We ran DFT (PBE) on MgTiO3 (No. 12) (biaxially strained by +2% in the (001) plane) and found that its distance from Mg to its farthest first-shell neighbor is 1.996 Å and its out-of-plane strain ε_⊥ for the (001) orientation is -1.889 %.
When MgPb2S2Se (Imm2) (-3% biaxial strain in the (001) plane) is calculated with DFT (PBEsol), the distance from Mg to its farthest first-shell neighbor is 2.851 Å and the out-of-plane strain ε_⊥ for the (001) orientation is 2.273 %.
We ran DFT (r2SCAN) on high-temperature clinoenstatite (MgSiO3) (C2/c) (+1.5% biaxial strain in the (001) plane) and found that its distance from Mg to its farthest first-shell neighbor is 2.335 Å and its out-of-plane strain ε_⊥ for the (001) orientation is -0.976 %.
When MgCd2ZnO4 (Cm) (-0.75% uniaxial strain along [100]) is calculated with DFT (PBEsol), the distance from Mg to its farthest first-shell neighbor is 2.042 Å and the mean ε_trans is 0.310 %.